| formula | symmetry | functional | calculated band gap [eV] |
|---|---|---|---|
| ordered InSe0.25S0.75 | No. 156 | LDA | 0.61 |